Simulation summary

[r2SCAN+rVV10] CaCu2SiS4 (I-42m): ρ_calc = 3.49 g/cm3, energy relative to competing phases = 44 meV atom⁻¹, cohesive energy (E_coh) = 4.45 eV/atom
[r2SCAN] Na₅TlCo₂Hf₂V₆O₂₄ (C2): ρ_calc = 4.67 g/cm3, energy relative to competing phases = 5 meV atom⁻¹, cohesive energy (E_coh) = 5.66 eV/atom